DFT results

Task: estimate the r2SCAN meta-GGA result for a Ga atom (bonded to 4 O; 3.01 Å from the defect) at an O vacancy (charge +2; the missing O was bonded to 1 In and 2 Ga; nearest metals Ga at 2.6 Å, In at 2.6 Å, Ga at 2.8 Å, Ga at 3.0 Å and Ga at 3.2 Å) in In-Ga-Zn oxide (amorphous, 1:4:1 metal atomic ratio) (remark: not checked against measurements; a learned potential made the glass; without the cell's charged background, about 0.2 eV higher per unit of positive charge; with the core hole its sign may differ).
Answer: initial-state Ga 1s binding-energy shift (relative to its element's mean in the defect-free film) 0.25 eV and initial-state Ga 1s binding-energy shift (relative to the same atom without the defect) 0.30 eV